Computed values

ZrCuGa (space group F-43m) was studied in HSE, where its DOS near EF (about ±0.4 eV) equals 0.154 states/eV per atom.
A neutral Cu-on-Pd antisite in MgPd2Cu (space group P4/mmm) (32-atom cell) was studied in HISS, where its DOS near EF (about ±0.4 eV) equals 0.190 states/eV per atom.
B20 PtAl (space group P213) was studied in MS-PBEl, where its DOS near EF (about ±0.4 eV) equals 0.194 states/eV per atom.
A neutral missing Sn atom (VSn) in SrNiSnGe2 (space group I4mm) (periodic cell with 25 atoms) was studied in GGA-PBEsol, where its DOS near EF (about ±0.4 eV) equals 0.391 states/eV per atom.
Within vdW-DF-cx, CoAl3 (space group Cmcm) is found to have a DOS near EF (about ±0.4 eV) of 0.313 states/eV per atom.
Within r²SCAN, Cu3AlTe4 (space group I-42m) is found to have a DOS near EF (about ±0.4 eV) of 0.549 states/eV per atom.
Ge substituting for Al (next to 6 Al, 2 Nb, 2 Ti and 2 W) in TiNbWAl5 (space group P4/mmm) (1 in 20) was studied in DFT-LDA, where its DOS near EF (about ±0.4 eV) equals 0.597 states/eV per atom.
Within GGA-PBEsol, Ti2RuRhCo2Al2 (space group P-4m2) is found to have a DOS near EF (about ±0.4 eV) of 0.551 states/eV per atom and a largest single-site spin moment (m_max) of 0.000 μB.
Within GGA-PBEsol, Ru substituting for Os in NdOs4P12 (space group Im-3) (1 in 8) is found to have a DOS near EF (about ±0.4 eV) of 0.667 states/eV per atom, a degree of spin polarisation around EF of 39.25 %, a total spin magnetic moment of the cell of 6.306 μB and a largest single-site spin moment (m_max) of 3.156 μB.
Ti2TaRu4Al (space group R3m) was studied in BEEF-vdW, where its DOS near EF (about ±0.4 eV) equals 0.189 states/eV per atom.
A Ru-on-Co substitution (RuCo) (next to 6 Co, 3 Fe and 3 Ni) in FeCoNi3 (space group P3m1) (12.5% Ru substitution) was studied in r²SCAN (remark: doubtful: the cells may be in different spin or electronic states, so their differences needn't come from the stated change), where its DOS near EF (about ±0.4 eV) equals 0.953 states/eV per atom, its degree of spin polarisation around EF equals -66.58 % and its total spin magnetic moment of the cell equals 52.53 μB.
Within HSE, a neutral missing Hf atom (VHf) in HfRh2Ga (space group P4/mmm) (periodic cell with 32 atoms) is found to have a DOS near EF (about ±0.4 eV) of 0.245 states/eV per atom.
Within GGA-PBEsol, a Mg-on-Mn substitution (MgMn) in MnNi6Sb (space group P-6m2) (16.7% Mg substitution) (remark: not the ground state) is found to have a DOS near EF (about ±0.4 eV) of 1.117 states/eV per atom, a degree of spin polarisation around EF of 6.12 %, a total spin magnetic moment of the cell of 22.94 μB and a largest single-site spin moment (m_max) of 3.380 μB.
Within optB88-vdW, Ba2Zn4Ga3Si (space group P-4m2) is found to have a DOS near EF (about ±0.4 eV) of 0.449 states/eV per atom.
Within GGA-PBEsol, Zr4C2NO (space group Cmmm) is found to have a DOS near EF (about ±0.4 eV) of 0.283 states/eV per atom, a Voigt–Reuss–Hill shear modulus of 158.5 GPa, a Young's modulus E in the Hill approximation of 389.9 GPa, a frequency of the highest optical mode at Γ in the computed cell of 630.8 1/cm, a mixing energy relative to Zr4C3O and Zr4N3O in the Cmmm structure of -10.40 meV/atom and a VRH Poisson's ratio of 0.230.
Within OFR2, a neutral Au vacancy (site 2 of 2) in MnPd12Au3 (space group P4/mmm) (32-atom cell) is found to have a DOS near EF (about ±0.4 eV) of 1.158 states/eV per atom, a degree of spin polarisation around EF of 0.44 % and a largest single-site spin moment (m_max) of 4.057 μB.
Within HSE, a Hf-on-Sc substitution (HfSc) (site 2 of 4) in Sc9ZrIn2 (space group P4/mmm) (5.56% Hf substitution) is found to have a DOS near EF (about ±0.4 eV) of 0.911 states/eV per atom.
Within r2SCAN+rVV10, a neutral F interstitial in BaAg2ZnF8 (space group P-1) (36-atom cell) is found to have a DOS near EF (about ±0.4 eV) of 0.383 states/eV per atom.
Within r²SCAN, a Zn-on-Pd substitution (ZnPd) in Pd3Cu4 (space group R-3) (8.33% Zn substitution) (remark: doubtful: the average over energy may be far from the value at the Fermi level itself, and can even change the other way) is found to have a DOS near EF (about ±0.4 eV) of 0.321 states/eV per atom.
A Nb-on-Ti substitution (NbTi) (site 3 of 4) in Ti4ZnGa11 (space group P4mm) (25% Nb substitution) was studied in r²SCAN, where its DOS near EF (about ±0.4 eV) equals 0.273 states/eV per atom.
Within HSE, a neutral Nb-on-Mo antisite (NbMo) (next to 6 Se) in a sheet of NbMo4SSe9 (periodic cell with 30 atoms) is found to have a DOS near EF (about ±0.4 eV) of 0.339 states/eV per atom.
Within DFT-LDA, Pt8Bi (space group C2/m) is found to have a DOS near EF (about ±0.4 eV) of 1.070 states/eV per atom.
Y2Pt4InGa (space group P-3m1) was studied in HSE, where its DOS near EF (about ±0.4 eV) equals 0.427 states/eV per atom, its Voigt–Reuss–Hill shear modulus equals 39.36 GPa, its Young's modulus E in the Hill approximation equals 107.6 GPa, its C11 equals 191.7 GPa, its C12 equals 134.0 GPa and its C13 equals 95.79 GPa.
A Cu-on-Zn substitution (CuZn) in Au3Ag2Zn2 (space group C2/m) (substitution level 1/8) was studied in GGA-PBEsol, where its DOS near EF (about ±0.4 eV) equals 0.259 states/eV per atom.
A neutral missing Mo atom (VMo) in WMoGe2Si2 (space group Amm2) (periodic cell with 36 atoms) was studied in MS1, where its DOS near EF (about ±0.4 eV) equals 0.154 states/eV per atom.
Within AM05, Hf3Si2 (space group P4/mbm) is found to have a DOS near EF (about ±0.4 eV) of 0.668 states/eV per atom.
Within r2SCAN+rVV10, TaPd2 (space group Immm) is found to have a DOS near EF (about ±0.4 eV) of 0.558 states/eV per atom.
Within r2SCAN+rVV10, a neutral missing N atom (VN) in Mn2RuZnN (space group P4/mmm) (periodic cell with 40 atoms) is found to have a DOS near EF (about ±0.4 eV) of 0.445 states/eV per atom, a total spin magnetic moment of the cell of 0.000 μB and a largest single-site spin moment (m_max) of 3.354 μB.
Within r2SCAN+SOC, a neutral missing Ga atom (VGa) (next to 4 Ga, 2 Hf and 6 Ti) in HfTi5Ga6 (space group Immm) (periodic cell with 36 atoms) is found to have a DOS near EF (about ±0.4 eV) of 0.676 states/eV per atom.
Ti3AuAl2 (space group P4/mmm) was studied in r²SCAN, where its DOS near EF (about ±0.4 eV) equals 0.834 states/eV per atom.
Within HSE, CoPtAl2 (space group P2_1) is found to have a DOS near EF (about ±0.4 eV) of 0.185 states/eV per atom, a degree of spin polarisation around EF of -29.96 %, a largest single-site spin moment (m_max) of 1.530 μB and a mixing energy relative to PtAl and CoAl in the P213 structure of -150.1 meV/atom.
CaCu12 (space group C2/m) was studied in HSE, where its DOS near EF (about ±0.4 eV) equals 0.237 states/eV per atom.